DFT results

r2SCAN shifted to the HSE06 gap gives NbAsO4 in P-1, triclinic a RI at 589 nm (11° from the c axis) of 2.17, a refractive index for 589 nm light polarised at an angle of 43° to the a-axis of 2.25 and a RI at 589 nm (vibration direction 39° from b) of 2.34. r2SCAN gives Cs3NdCr3O12 in C2/c a mean Bader atomic volume of cesium of 36.5 Å³, a mean Bader atomic volume of neodymium of 16.0 Å³, a mean Bader atomic volume of chromium of 7.2 Å³ and a mean Bader atomic volume of oxygen of 17.6 Å³. r2SCAN gives SrAu2Sn2 in P21/m a shear elastic modulus of 15.9 GPa, a Young modulus of 44.4 GPa, a Poisson's ratio (μ) of 0.39, a calculated density of 9.48 g/cm^3, a bulk modulus under hydrostatic loading of 68.3 GPa and a universal anisotropy of 1.0. r2SCAN predicts that Rb2BiMoO4(PO4) in Ibca, orthorhombic has a bulk modulus B of 51 GPa. r2SCAN gives YMg5Rh6 in Cmmm, orthorhombic a single-crystal elastic constant C44 of 67.8 GPa, a single-crystal elastic constant C55 of 68.4 GPa and a single-crystal elastic constant C66 of 51.6 GPa. r2SCAN+U predicts that CoVO4 in Cmcm, orthorhombic has a V quadrupolar coupling constant CQ (absolute value) of 4.29 MHz and a position of the highest-frequency peak in the vanadium NQR spectrum of 0.909 MHz. r2SCAN predicts that nickel dicyanamide in P4_2/mnm, tetragonal has a saturation magnetization of 0.14 T. r2SCAN gives EuAlF5 in Immm, orthorhombic a local magnetic moment on Eu of 6.74 μ_B. r2SCAN predicts that CaYAu4Zn2 in P4/mmm, tetragonal has a mean Bader charge on calcium atoms of 1.40 e, a mean Bader charge on yttrium atoms of 1.81 e, a mean Bader charge on gold atoms of -0.96 e and a mean Bader charge on zinc atoms of 0.32 e. r2SCAN gives La5CoAg2 in Pbam, orthorhombic a La 5d projected DOS at the Fermi level (states/eV per La atom) of 1.29, a La 4f projected DOS at the Fermi level (states/eV per La atom) of 0.12, a Co 3d projected DOS at the Fermi level (states/eV per Co atom) of 0.40 and an Ag 4d projected DOS at the Fermi level (states/eV per Ag atom) of 0.054. r2SCAN+U gives NpPuO6Br2 in C2/m, monoclinic a mean Bader charge on neptunium atoms of 2.88 e, a mean Bader charge on plutonium atoms of 2.80 e, a mean Bader charge on bromine atoms of -0.23 e and a mean Bader charge on oxygen atoms of -0.87 e. r2SCAN+rVV10 gives PuI2Cl6 in C2/c, monoclinic a magnitude of ms(Pu) with SOC of 3.68 μ_B and a net spin magnetic moment including spin–orbit interaction of 3.88 μB per formula unit.